[r²SCAN+rVV10] ZnInGaTeS3 [P2/m]: net moment = 0.00 μB per atom